Y2CoIrB2N2 (space group P-4m2) by r2SCAN meta-GGA -> CIE 1976 lightness 67, CIELAB a* 4, b* 3, colour coordinate C* (CIELAB) 4
Hf4CoNiP2 (hafnium cobalt nickel phosphide) (space group Pm) by r2SCAN meta-GGA -> rigidity modulus 101 GPa, elastic modulus 253 GPa, Poisson coefficient 0.25, volumetric mass density 11.5 g/cm³, bulk modulus of elasticity 169 GPa, AU 0.29
Tl2NiI2Cl2 (space group Fmmm) by r2SCAN+U+rVV10 -> formation energy -0.69 eV per atom
LaAg2SnSi (lanthanum silver tin silicide) (space group I4mm) by r2SCAN meta-GGA -> calculated E_gap 0.00 eV
LiCuNb2O6 (lithium copper niobium oxide) (space group R3) by r2SCAN meta-GGA -> energy above hull (E_hull) 51 meV/atom, cohesive energy per atom 5.98 eV per atom, volumetric mass density 5.39 g/cm³
Y3InS6 (yttrium indium sulfide) (space group Cmc21) by r2SCAN meta-GGA -> m*h,a 0.31 m0, mh* along c 1.4 m0, m*h,b 10 m0
V3Te4 (vanadium telluride) (space group C2/m) by r2SCAN meta-GGA -> real part of the dielectric function at 633 nm 9.5, imaginary part of the dielectric constant at a wavelength of 633 nm 7.6
ClLuO4W (space group C2/m) by r2SCAN meta-GGA -> mh* along c 0.57 m0
Ag2AsO6V (space group P-1) by r2SCAN meta-GGA -> second-order elastic constant C44 20.3 GPa, second-order elastic constant C55 14.8 GPa, second-order elastic constant C66 26.3 GPa, second-order elastic constant C14 -8.9 GPa, second-order elastic constant C15 7.9 GPa, second-order elastic constant C16 -8.9 GPa
FrP2IO8 (space group C2/m) by r2SCAN meta-GGA -> magnitude of the I quadrupole coupling constant 233 MHz, highest ν_NQR(I) 69.7 MHz
Al2B2EuO7 (space group R32) by HSE06 hybrid DFT -> calculated E_gap 2.83 eV
La-Y-Ag compound LaYAg (space group I4mm) by r2SCAN meta-GGA -> formation energy -0.18 eV per atom
KMnTc2O8 (space group P-3m1) by r2SCAN meta-GGA -> magnitude of the Mn quadrupole coupling constant 2.68 MHz, highest ν_NQR(Mn) 0.805 MHz, EFG Vzz (Tc) 3.46 ×10²¹ V/m², EFG asymmetry parameter η at the Tc site 0.00, magnitude of the Tc quadrupole coupling constant 10.8 MHz, highest ν_NQR(Tc) 1.80 MHz
Sr-In-Sn compound Sr2In3Sn (space group Cm) by r2SCAN meta-GGA -> incompressibility 39 GPa
BrS2SbSn (space group P21/m), Mössbauer signal from 121Sb nuclei by r2SCAN+rVV10 -> isomer shift at Sb nuclei (InSb standard) -7.47 mm/s, Mössbauer quadrupole coupling of antimony 6.70 mm/s, EFG Vzz (Sb) -15.3 ×10²¹ V/m², EFG asymmetry parameter η at the Sb site 0.29
C2Cl10KLa5 (space group P21/c) by r2SCAN+rVV10 -> minimum C–C interatomic distance 1.47 angstrom, shortest La–C bond length 2.34 angstrom, shortest La–Cl bond length 2.84 angstrom, shortest K–Cl bond length 3.06 angstrom